Simulation summary

* HfO2, Ag migration by the interstitial mechanism, polar orthorhombic, charge +1: RPA+ on r2SCAN's orbitals (remark: this method missed its lab check) activation energy for migration along [0 0 1] 1.29 eV
* wurtzite beryllium monoxide in P63mc, Zr_{i} migration, q=+4: r2SCAN meta-GGA (remark: In r2SCAN a form with the displaced host atom further from the guest, or the host further rearranged, lies up to 0.1 eV below the lowest compact form) E_m (3D) 2.00 eV
* zinc-blende gallium monoarsenide in F-43m, Ge_{i} migration, q=0: r2SCAN meta-GGA E_m (3D) 0.77 eV
* β-gallium sesquioxide in C2/m, As_{i} migration, q=+5: HSE06 hybrid DFT (remark: r2SCAN's barrier changed by +0.31 eV from the smaller supercell to the larger, so it may not be converged in the cell's size; In r2SCAN a form with the displaced host atom further from the guest, or the host further rearranged, lies up to 0.4 eV below the lowest compact form) migration barrier E_m in the [0 0 1] direction 1.37 eV
* Al2O3, H migration by the interstitial mechanism, corundum, charge +1: r2SCAN meta-GGA (remark: this method missed its lab check) E_m (3D) 0.88 eV
* diamond-cubic carbon, Mn_{i} migration, q=+1: CCSD(T) embedded in RPA+ E_m (3D) 2.25 eV
* Cu2O, Ni migration by the interstitial mechanism, cuprite, charge +1, unpaired electrons: 1: r2SCAN meta-GGA (remark: this method missed its lab check) E_m (3D) 0.57 eV
* zinc-blende ZnTe in F-43m, K_{i} migration, q=+1: r2SCAN meta-GGA (remark: The lowest form's or the saddle's largest moves, in the smaller cell and then in HSE06, add up to over 0.8 Å, so HSE06's value is less sure) E_m (3D) 1.11 eV
* bulk 2H-tungsten(IV) sulfide in P63/mmc, Cu_{i} migration, q=+1: HSE06 hybrid DFT migration energy in the (0 0 1) plane 0.38 eV
* 4H-carborundum in P63mc, migration of the N_{Si}–Vac_{Si} pair, q=-2, unpaired electrons: 1: r2SCAN meta-GGA migration energy in the (0 0 1) plane 5.86 eV, energy at the top of the highest solute-atom jump 4.43 eV
* rutile titanium(IV) oxide, Mn_{i} migration, q=+3, unpaired electrons: 4: RPA+ on r2SCAN's orbitals (remark: this method missed its lab check) activation energy for migration along [0 0 1] 0.54 eV
* HfZrO4 in Pc, Br migration by the interstitial mechanism, ordered ferroelectric, charge +1: r2SCAN meta-GGA migration barrier E_m in the [0 0 1] direction 1.18 eV, upper limit of the migration energy within the (0 1 0) plane 1.88 eV, three-dimensional diffusion barrier (upper limit) 2.84 eV
* WSe2 in P63/mmc, Co migration by the interstitial mechanism, bulk 2H, charge +1, unpaired electrons: 2: r2SCAN meta-GGA migration energy in the (0 0 1) plane 0.59 eV, three-dimensional diffusion barrier (upper limit) 2.32 eV
* zinc-blende gallium monophosphide in F-43m, Be_{i} migration, q=+2: HSE06 hybrid DFT E_m (3D) 0.98 eV
* ordered Hf0.25Zr0.75O2 in P-1, O diffusion via vacancies, ion charge: -2, path: the easiest: HSE06 on a learned potential's paths migration energy barrier 0.83 eV
* zinc-blende aluminium arsenide, F_{i} migration, q=-1: RPA+ on r2SCAN's orbitals (remark: not checked against measurements) E_m (3D) 1.41 eV